DFT results

Crystal	Symmetry	Method	Computed band gap [eV]
Cs3VF8	P6_3mc	r²SCANh	2.58